{"formula": "Fe₃Co₃Cu₄", "sg": "P3m1", "case": "same cell size and shape as Fe₃Co₃Pd₄", "xc": "r2SCAN+rVV10", "net magnetization [Bohr magnetons per atom]": 1.45}
{"formula": "ScAgHfS₄", "sg": "Imma", "xc": "revPBE0", "calculated energy gap [eV]": 2.28}